Simulation summary

amorphous InGaZnO4, O atom (bonded to 1 Ga and 3 Zn; 3.66 Å from the defect) at an O vacancy holding one H (charge -1; as H on metal; the missing O was bonded to 2 In, 1 Ga and 1 Zn; nearest metals In at 1.6 Å, In at 2.0 Å, Zn at 2.2 Å, Ga at 3.3 Å and Ga at 3.4 Å) | r2SCAN (remark: not checked against measurements; a learned potential made the glass; metals trap two of the electrons, and in HSE06 such forms are almost never as stable as charge +1; without the cell's charged background, about 0.2 eV higher per unit of positive charge; with the core hole its sign may differ) | initial-state chemical shift of the O 1s binding energy from its mean in the defect-free film: 0.14 eV | initial-state O 1s core-level binding energy shift relative to the same atom in the defect-free structure: -0.32 eV